First-principles data

When a substitutional Fe impurity at the Ga site neighboring a substitutional Ge impurity at the Ga site (FeGa–GeGa) in gallium nitride (charge 0, spin 2, about C1 symmetry, nucleus: Ga with 4 N at 1.90 to 2.00 Å, 3.17 Å from the atom with the most spin) is calculated with r2SCAN on HSE06 geometries, the net spin on the atom (in its Voronoi cell) is 0.009 electrons. We ran PBEsol on HSE06 geometries on a substitutional N impurity at the O site neighboring a substitutional Sc impurity at the Hf site (NO–ScHf) in ferroelectric orthorhombic hafnia (charge +1, spin 1/2, on the O site with 3 Hf at a mean 2.10 Å, about C1 symmetry, nucleus: Hf with 6 O at 2.04 to 2.21 Å and 1 N at 2.19 Å, 2.19 Å from the atom with the most spin) (remark: the electron may be partly the host's own) and found that its net spin on the atom (in its Voronoi cell) is -0.006 electrons. When a substitutional N impurity at the O site neighboring a substitutional Zr impurity at the Al site (NO–ZrAl) in sapphire (aluminum oxide) (charge -1, spin 1/2, about C1 symmetry, nucleus: O with 3 Al at 1.81 to 2.04 Å and 1 Zr at 2.22 Å, 2.22 Å from the atom with the most spin) is calculated with r2SCAN on HSE06 geometries, the net spin on the atom (in its Voronoi cell) is 0.042 electrons. When La on Hf's site next to interstitial H in HfZrO4 [Pc] (polar orthorhombic phase, Hf and Zr in alternate (001) planes, charge -1, spin 1/2, about C1 symmetry, nucleus: Zr with 7 O at 2.07 to 2.30 Å, with the most spin) is calculated with r2SCAN on HSE06 geometries (remark: this charge is never the stable one), the net spin on the atom (in its Voronoi cell) is 0.292 electrons. We ran HSE06 on a substitutional Mg impurity at the Si site neighboring a substitutional Sn impurity at the Si site (MgSi–SnSi) in alpha-quartz silica (charge -1, spin 1/2, about C1 symmetry, nucleus: Si with 4 O at 1.60 to 1.62 Å, 4.62 Å from the atom with the most spin) (remark: HSE06, which gave the structure, may spread the hole too far) and found that its net spin on the atom (in its Voronoi cell) is 0.000 electrons. When a substitutional F impurity at the O site neighboring a substitutional F impurity at the O site (FO–FO) in baddeleyite (zirconium dioxide) (charge +1, spin 1/2, on the O site with 3 Zr at a mean 2.09 Å and the O site with 3 Zr at a mean 2.09 Å, about C1 symmetry, nucleus: F with 3 Zr at 2.20 to 2.29 Å and 1 O at 2.49 Å, part of the defect, 2.21 Å from the atom with the most spin) is calculated with HSE06, the net spin on the atom (in its Voronoi cell) is 0.014 electrons and the net p spin on the atom (in its PAW sphere) is 0.002 electrons. We ran PBEsol on HSE06 geometries on a C-on-Si antisite neighboring a substitutional Sc impurity at the Si site (CSi–ScSi) in 4H-silicon carbide [P63mc] (4H polytype, charge 0, spin 1/2, on the hexagonal site of Si and the quasi-cubic site of Si, about Cs symmetry, nucleus: Si with 4 C at 1.87 to 1.89 Å, 1.87 Å from the atom with the most spin) and found that its net spin on the atom (in its Voronoi cell) is 0.010 electrons. We ran r2SCAN on HSE06 geometries on S on Si's site next to Zn on Si's site in diamond cubic Si [Fd-3m] (charge +1, spin 1/2, about Cs symmetry, nucleus: Si with 3 Si at 2.33 to 2.35 Å and 1 Zn at 2.34 Å, 3.97 Å from the atom with the most spin) (remark: probably depends on the cell's size) and found that its net spin on the atom (in its Voronoi cell) is 0.006 electrons. When Hf on Si's site next to a vacancy of N in beta-Si3N4 [P63/m] (charge 0, spin 1/2, on the N site with 3 Si at a mean 1.73 Å, about Cs symmetry, nucleus: Si with 3 N at 1.75 Å, 2.76 Å from the atom with the most spin) is calculated with r2SCAN on HSE06 geometries, the net spin on the atom (in its Voronoi cell) is 0.203 electrons. We ran r2SCAN on HSE06 geometries on a substitutional Co impurity at the Hf site (CoHf) in zircon-type hafnium silicate (charge -3, spin 1, about C2v symmetry, nucleus: Co with 6 O at 2.15 to 2.28 Å, part of the defect and with the most spin) and found that its net spin on the atom (in its Voronoi cell) is 1.986 electrons. We ran r2SCAN on HSE06 geometries on a substitutional Al impurity at the La site neighboring a substitutional Y impurity at the La site (AlLa–YLa) in hexagonal lanthana [P-3m1] (charge -1, spin 1/2, about Cs symmetry, nucleus: La with 7 O at 2.41 to 2.94 Å, 3.64 Å from the atom with the most spin, mean of 2 alike) and found that its net spin on the atom (in its Voronoi cell) is 0.106 electrons. We ran DD-PBE0 on HSE06 geometries on a substitutional Au impurity at the Ga site (AuGa) in gallium phosphide (charge +1, spin 3/2, about Td symmetry, nucleus: Ga with 4 P at 2.35 to 2.37 Å, 3.85 Å from the atom with the most spin, mean of 12 alike) (remark: the ground state is unsure) and found that its net spin on the atom (in its Voronoi cell) is 0.016 electrons. When O on P's site next to a vacancy of In in zinc-blende InP [F-43m] (charge -1, spin 1/2, about Cs symmetry, nucleus: In with 4 P at 2.55 to 2.57 Å, 2.55 Å from the atom with the most spin) is calculated with HSE06, the net spin on the atom (in its Voronoi cell) is 0.002 electrons, the net s spin on the atom (in its PAW sphere) is -0.004 electrons, the net p spin on the atom (in its PAW sphere) is -0.007 electrons and the net d spin on the atom (in its PAW sphere) is 0.009 electrons. We ran r2SCAN on HSE06 geometries on a substitutional C impurity at the B site neighboring a substitutional C impurity at the N site (CB–CN) in cubic boron nitride [F-43m] (charge +1, spin 1/2, about Cs symmetry, nucleus: C with 1 C at 1.50 Å and 3 B at 1.59 to 1.72 Å, part of the defect and with the most spin) and found that its net spin on the atom (in its Voronoi cell) is 0.241 electrons. We ran PBEsol on HSE06 geometries on a substitutional N impurity at the O site neighboring a substitutional N impurity at the O site (NO–NO) in rutile tin dioxide (charge +1, spin 1/2, about C1 symmetry, nucleus: Sn with 5 O at 2.05 to 2.10 Å and 1 N at 2.17 Å, 2.95 Å from the atom with the most spin) (remark: this charge is never the stable one) and found that its net spin on the atom (in its Voronoi cell) is 0.016 electrons. We ran DD-PBE0 on HSE06 geometries on a substitutional Zr impurity at the Al site (ZrAl) in aluminum nitride (charge 0, spin 1/2, about Cs symmetry, nucleus: Zr with 5 N at 2.06 to 2.74 Å, part of the defect and with the most spin) and found that its net spin on the atom (in its Voronoi cell) is 0.605 electrons.